Calculated properties

transition-state theory on rev-vdW-DF2//r²SCAN+rVV10 run on a-SiO2 with an OH site density of 4.1 sites/nm², reaction WF6 → WF5* + F* at a full inhibitor layer of (dimethylamino)trimethylsilane (bound by SiMe3(NMe2) + H* → SiC3H9* + C2H7N; 2.8 per nm²), less one molecule per cell,, cell footprint 1.45 nm², gas pressure set to 10 Pa (remark: not checked against measurements; an unconfirmed saddle; one patch of a glass that a learned potential made; the product can fall back, so it assumes a further step that takes 1 s; the slab has a lower form; with estimated vibrations) finished: log10 of the net rate per site in s⁻¹, ignoring competing reactions (250 °C) = -9.9, log10 of the net rate per site in s⁻¹, ignoring competing reactions (400 °C) = -10.9, log10 of the net rate per site in s⁻¹, ignoring competing reactions (550 °C) = -11.5
transition-state theory on HSE06-D3(BJ)//r²SCAN+rVV10 run on amorphous Al2O3 with 7.2 OH per nm², reaction O-H* + Mo(NtBu)2(NMe2)2 → O-Mo(NtBu)2(NMe2)* + HNMe2 (Mo(NtBu)2(NMe2)2 = bis(tert-butylimido)bis(dimethylamido)molybdenum) at a full inhibitor layer of ethanol (bound by EtOH + OH* → C2H5O* + H2O; 5.4 per nm²), 1.11 nm² cell, gas at 10 Pa (remark: not checked against measurements; a surface atom is drawn up, over an unknown barrier; an unconfirmed saddle; crowded by its periodic images; one patch of a glass that a learned potential made; the separated products may be too high; the slab has a lower form; with estimated vibrations) finished: log10 of the net rate per site in s⁻¹, ignoring competing reactions (150 °C) = -30.4, log10 of the net rate per site in s⁻¹, ignoring competing reactions (250 °C) = -25.7, log10 of the net rate per site in s⁻¹, ignoring competing reactions (350 °C) = -22.5
transition-state theory on optB88-vdW//r²SCAN+rVV10 run on a-HfO2 with an OH site density of 6.7 sites/nm², reaction O-H* + HfCp(NMe2)3 → O-Hf(C5H5)(NMe2)2* + HNMe2 (HfCp(NMe2)3 = (cyclopentadienyl)tris(dimethylamido)hafnium) at a full inhibitor layer of CF3COOH (bound by CF3COOH + OH* → C2O2F3* + H2O; 4.2 per nm²), cell footprint 1.19 nm², gas pressure set to 10 Pa (remark: not checked against measurements; a surface atom is drawn up, over an unknown barrier; an unconfirmed saddle; one patch of a glass that a learned potential made; with estimated vibrations) finished: log10 of the net rate per site in s⁻¹, ignoring competing reactions (150 °C) = -12.1, log10 of the net rate per site in s⁻¹, ignoring competing reactions (250 °C) = -10.7, log10 of the net rate per site in s⁻¹, ignoring competing reactions (350 °C) = -9.7
transition-state theory on rev-vdW-DF2//r²SCAN+rVV10 run on pristine W(110), reaction Mo(NMe2)4 → Mo(NMe2)3* + NMe2* (Mo(NMe2)4 = tetrakis(dimethylamido)molybdenum) at a full inhibitor layer of acetic acid (bound by AcOH → C2H3O2* + ½ H2; 7.4 per nm²), less one molecule per cell,, cell footprint 1.48 nm², gas pressure set to 10 Pa (remark: not checked against measurements; from a constrained structure, not a true saddle; the final products' energy is unknown; the inhibitors move aside, over an unknown barrier; with estimated vibrations) finished: log10 of the net rate per site in s⁻¹, ignoring competing reactions (150 °C) = -54.5, log10 of the net rate per site in s⁻¹, ignoring competing reactions (250 °C) = -45.2, log10 of the net rate per site in s⁻¹, ignoring competing reactions (350 °C) = -38.9